When Th3Co2Si3 [Cmcm] is calculated with a search for other structures (r2SCAN, from learned potentials' guesses), the height above the crystal of the lowest other structure that a search finds is 21 meV per atom. We ran a search for other structures (r2SCAN, from learned potentials' guesses) on orthorhombic Gd₂ZrO₅ [Cmcm, no. 63] and found that its height above the crystal of the lowest other structure that a search finds is -39 meV per atom. When monoclinic Nb₅C₂ [C2/c, no. 15] is calculated with a search for other structures (r2SCAN, from learned potentials' guesses), the height above the crystal of the lowest other structure that a search finds is -36 meV per atom.